Computed values

DFT (r2SCAN) run on Cu1 Pd1 Sc1 Si2 [I-4m2, no. 119] finished: first-neighbor distance r(Si–Si) = 2.27 angstrom, minimum Cu–Si interatomic distance = 2.40 angstrom, minimum Pd–Si interatomic distance = 2.40 angstrom, minimum Sc–Si interatomic distance = 2.97 angstrom